| Compound | Space group | Theory | Site-averaged Fe spin moment (incl. induced contributions) [μB] |
|---|---|---|---|
| double perovskite Sr2FeIrO6 | C2/m | r2SCAN | 6.97 |